{"compound": "4H-SiC", "space_group": "P63mc", "system": "P on C's site next to a vacancy of C, 4H polytype, charge +2, spin 1/2, on the quasi-cubic site of C and the quasi-cubic site of C, about C1 symmetry, nucleus: Si with 2 C at 1.87 Å, 1 P at 2.21 Å and 1 Si at 2.63 Å, 3.23 Å from the atom with the most spin", "method": "HSE", "net spin within the atom's Voronoi cell [electrons]": 0.127, "s-projected spin magnetization within the atom's PAW sphere [electrons]": 0.018, "l = 1 component of the spin population in the atom's PAW sphere [electrons]": 0.036, "Nd↑ − Nd↓ in the atom's PAW sphere [electrons]": 0.013}
{"compound": "diamond cubic Si", "space_group": "Fd-3m", "system": "antimony substitutional paired with a carbon substitutional, charge 0, spin 1/2, about C3v symmetry, nucleus: Si with 4 Si at 2.36 Å, 8.08 Å from the atom with the most spin, mean of 3 alike", "method": "r²SCAN on HSE06 geometries", "net spin within the atom's Voronoi cell [electrons]": 0.015}
{"compound": "beta-Si3N4", "system": "phosphorus substituting for nitrogen, charge -1, spin 1/2, on the N site with 3 Si at a mean 1.74 Å, about C1 symmetry, nucleus: Si with 3 N at 1.75 to 1.76 Å, 1 P at 2.18 Å and 1 Si at 2.45 Å, with the most spin", "method": "HSE", "remark": "this charge is never the stable one", "net spin within the atom's Voronoi cell [electrons]": 0.326, "s-projected spin magnetization within the atom's PAW sphere [electrons]": 0.030, "l = 1 component of the spin population in the atom's PAW sphere [electrons]": 0.088, "Nd↑ − Nd↓ in the atom's PAW sphere [electrons]": 0.044}
{"compound": "baddeleyite-type HfO2", "system": "interstitial iron, charge +1, spin 3/2, about Ci symmetry, nucleus: Fe with 4 O at 2.01 to 2.04 Å and 2 Hf at 2.48 Å, part of the defect and with the most spin", "method": "HSE", "net spin within the atom's Voronoi cell [electrons]": 2.934, "s-projected spin magnetization within the atom's PAW sphere [electrons]": 0.012, "l = 1 component of the spin population in the atom's PAW sphere [electrons]": 0.011, "Nd↑ − Nd↓ in the atom's PAW sphere [electrons]": 2.893}
{"compound": "α-quartz SiO2", "space_group": "P3221", "system": "phosphorus substituting for silicon paired with nitrogen substituting for oxygen, charge +1, spin 1/2, about C1 symmetry, nucleus: Si with 3 O at 1.60 Å and 1 N at 1.75 Å, 1.75 Å from the atom with the most spin", "method": "r²SCAN on HSE06 geometries", "net spin within the atom's Voronoi cell [electrons]": -0.005}